Computed values

Compound; Space group; Theory; Bulk elastic modulus [GPa]
rhombohedral Bi13Lu3O24; R3; r²SCAN; 56
cubic Zn8Ni5; I-43m; LDA; 168
In4SnBi2Te; Cm; r2SCAN+rVV10; 42
Li2NH; Pnma; r²SCAN; 41
tetragonal Sn2Ni4Ca; I4/mcm; r²SCAN; 121
trigonal Sn2Ca3As2Se2; P-3m1; r2SCAN+rVV10; 51
Li3LaN2; Pmc21; r²SCAN; 73
hexagonal PaCsAs2; P63/mmc; r²SCAN; 41
LiMg2NiO4; C2/m; r2SCAN+U; 155
monoclinic TiZrSrO5; C2/c; r²SCAN; 97
NdYGaAlO6; P-1; r²SCAN; 198
LuAg3Sb2S6; R3; r2SCAN+rVV10; 27
monoclinic GaCoO3; C2/m; r²SCAN; 195
rhombohedral Cu4PtPd2; R-3m; r²SCAN; 184
hexagonal Lu2NaSe3; P63/mmc; r²SCAN; 54
trigonal Li2La5Y3Si6O26; P3; r²SCAN; 101
hexagonal BeReCN; P63mc; r²SCAN; 299
YPt8; I4/mmm; r²SCAN; 227
D019 SnNi3; -; r²SCAN; 187
La2RhCu2; Cmcm; r²SCAN; 75
Magnéli phase Ti8O15; -; r2SCAN+U; 198
Fe2Co3Pd6Sn; P4/mmm; r²SCAN; 181
monoclinic Cu2La2Se3S; P21; r²SCAN; 65
tetragonal SnScSbO6; P42nm; r²SCAN; 202